When NiTaSi (No. 62) is calculated with r²SCAN, quasi-harmonic to first order, the r2SCAN a-axis CTE at room temperature is 6.1 ppm/°C, the linear thermal expansion coefficient along the b axis at room temperature (r2SCAN) is 9.2 ppm/°C and the c-axis CTE at room temperature (r2SCAN) is 6.3 ppm/°C.